DFT-r2SCAN gives Na2Ba5Mg3H18 (#148) an average volume per atom of 15.1 Å3/atom.
DFT-r2SCAN gives ThFeGe2 (#11) a mass per unit volume of 9.34 g/cc, a signed distance to the hull of all other phases (positive above) of 24 meV per atom, a cohesive energy of 5.08 eV atom⁻¹ and a D(E_F) of 0.46 per eV per atom.
r2SCAN+rVV10 predicts that CaGaAlTe4 (I-4) has an average volume per atom of 33.2 Å3/atom.
DFT-r2SCAN gives Cs2Ba3Mn2Mo3O20 (#82) a ΔE_f of -2.27 eV atom⁻¹.
DFT-HSE06 gives Mg2Ga3S6 (#1) a theoretical VBM–CBM gap of 3.73 eV.
the study of a defect (r2SCAN+rVV10, against HSE06's band edges, with one trapped carrier's self-interaction removed) predicts that tin replacing antimony in KNaSb2S4 (#5) has a dopant formation energy ΔE_f at E_F = E_VBM + E_g/2 of 0.17 eV.
DFT-r2SCAN predicts that Sc4Ir3Sn (#123) has a bulk modulus B of 145 GPa.
r2SCAN+rVV10 predicts that Zn23TiSe24 (#156) (remark: the magnetic order is undecided) has a largest atomic magnetic moment of 1.43 μ_B and a net magnetization of 0.02 T.
DFT-r2SCAN gives DyIn3O6 (#206) a ΔE_f of -2.32 eV atom⁻¹.
DFT-r2SCAN gives K2Ir2PtGe3 (#63) a net magnetic moment μ of 0.00 Bohr magnetons per atom.
DFT-r2SCAN gives BAs3N (#1) a ΔE_f of -0.52 eV atom⁻¹.
DFT-r2SCAN gives Hf4Zr8C8S5 (#6) a shear modulus of 121 GPa and a tensile modulus of 292 GPa.
DFT-r2SCAN gives a (111) slab of Re7Os (#225) a surface formation energy of 2.60 J m-2.
DFT-r2SCAN predicts that Er3Zn4Si4 (#12) has a shear modulus of 57 GPa and a tensile modulus of 139 GPa.
DFT-r2SCAN predicts that a (100) slab of CdCoO3 (#62) has a surface formation energy of 0.75 J m-2.
r2SCAN+U gives a (100) slab of Y2W2O7 (#88) an E_vac − E_VBM of 3.68 eV.